{"formula": "cubic BaSrZrTiO6", "sg": "#216", "xc": "rigid-ion Morse (force field)", "remark": "doubtful: the cell and its end members may not have kept one structure", "energy of mixing from BaSrTi2O6 and BaSrZr2O6 in the Fm-3m structure [meV/atom]": -7.575}